First-principles data

| formula | symmetry | method | L* value | CIE 1976 a* coordinate | color parameter b* | C* |
|---|---|---|---|---|---|---|
| HfRh4Zn2Ga | P4/mmm | DFT (r2SCAN) | 76 | -3 | 1 | 3 |
| ZrTi2Pd9 | P4/mmm | DFT (r2SCAN) | 85 | -2 | 5 | 6 |
| TlCuZrTeS2 | Cmcm | r2SCAN+rVV10 | 68 | -2 | 3 | 3 |
| HgBiSb | I4mm | r2SCAN+rVV10 | 91 | -3 | 1 | 3 |
| CaRhPtGa2 | I-4m2 | DFT (r2SCAN) | 81 | -2 | 6 | 7 |
| LaCuSi2 | Cmcm | DFT (r2SCAN) | 79 | 0.00 | 5 | 5 |
| ZrTi2AgC | P4/mmm | DFT (r2SCAN) | 77 | -1 | 1 | 2 |
| Ba2MgAg4Sn3 | P-4m2 | DFT (r2SCAN) | 76 | 3 | 8 | 8 |
| La8Zn2Ge | C2/m | DFT (r2SCAN) | 85 | -1 | 2 | 2 |
| La8Ga2Sn | C2/m | DFT (r2SCAN) | 83 | 0.00 | 0.00 | 0.00 |
| Ti2PdAu | P4/mmm | DFT (r2SCAN) | 76 | 3 | 2 | 3 |
| Sr3CaZn8 | R3m | DFT (r2SCAN) | 87 | 6 | 3 | 7 |
| V2MnFe | P4/mmm | DFT (r2SCAN) | 75 | 1 | -3 | 4 |
| Ta2Co3 | Fdd2 | DFT (r2SCAN) | 83 | 0.00 | 1 | 1 |
| Pr3TiSb5 | P6_3/mcm | r2SCAN+rVV10 | 76 | 5 | 1 | 5 |
| Pd5Pt2Cu | I4/mmm | DFT (r2SCAN) | 88 | 1 | 4 | 4 |
| Zr2Cu5Zn5 | Pmmm | DFT (r2SCAN) | 79 | 6 | 10 | 11 |
| PdTi3Te6 | R-3 | DFT (r2SCAN) | 71 | 1 | 0.00 | 1 |
| Ag3Bi | P63/mmc | DFT (r2SCAN) | 84 | 2 | 3 | 4 |
| BaPdIn4 | Cmcm | DFT (r2SCAN) | 86 | 0.00 | 5 | 5 |
| SrNi | Cmcm | DFT (r2SCAN) | 74 | 0.00 | -4 | 4 |
| ZnIn6Bi | C2/m | DFT (r2SCAN) | 94 | 0.00 | -1 | 1 |
| Y6Te5S | C2/m | r2SCAN+rVV10 | 62 | 10 | 21 | 23 |
| Hf3Al3C | Fd-3m | DFT (r2SCAN) | 74 | -1 | -3 | 3 |
| Ir3PtCu2B3 | Amm2 | DFT (r2SCAN) | 77 | 0.00 | 2 | 2 |
| MgAg3Zn4 | Immm | DFT (r2SCAN) | 89 | 3 | -1 | 3 |
| Ba2MgIn3 | Fmmm | DFT (r2SCAN) | 75 | 4 | 0.00 | 4 |
| MoAgZn2 | P4/mmm | DFT (r2SCAN) | 79 | -1 | 0.00 | 1 |
| Rh4Pt4Sb | I4/mmm | DFT (r2SCAN) | 86 | 0.00 | 1 | 1 |
| Y3Co2Si7 | Amm2 | DFT (r2SCAN) | 79 | -4 | 2 | 4 |
| CoNiPt2 | Cmmm | DFT (r2SCAN) | 84 | 2 | 1 | 2 |
| La6Au5In | Immm | DFT (r2SCAN) | 82 | -5 | 8 | 10 |